Simulation summary

1. a-In-Ga-O (cation ratio In:Ga = 2:1), In atom (with a share of the trapped electrons; neighbours O at 2.19, 2.22, 2.28 and 2.42 Å; nearest metal Ga at 2.94 Å; 1.74 Å from the defect) at an O vacancy (charge 0; the missing O was bonded to 3 In; nearest metals In at 1.7 Å, In at 2.0 Å, In at 2.2 Å, In at 3.2 Å and In at 3.3 Å): r²SCAN (remark: not checked against measurements; a learned potential made the glass; with the core hole its sign may differ) initial-state In 1s core-level shift (CLS) from the mean In binding energy in the defect-free film 0.65 eV, initial-state In 1s core-level shift (CLS) from the same atom's binding energy in the pristine structure 0.69 eV
2. a-In-Zn-O (cation ratio In:Zn = 2:1), In atom (neighbours O at 2.10, 2.10 and 2.12 Å; H at 1.87 and 1.89 Å; nearest metal In at 3.15 Å; 1.7 Å from the defect) at an O vacancy holding two H (charge 0; as two H on metals; the missing O was bonded to 4 In; nearest metals In at 1.7 Å, In at 2.4 Å, In at 2.4 Å, In at 2.8 Å and Zn at 3.7 Å): r²SCAN (remark: not checked against measurements; a learned potential made the glass; includes a lasting rearrangement of the glass; with the core hole its sign may differ) initial-state In 1s core-level shift (CLS) from the mean In binding energy in the defect-free film 0.51 eV, initial-state In 1s core-level shift (CLS) from the same atom's binding energy in the pristine structure 0.75 eV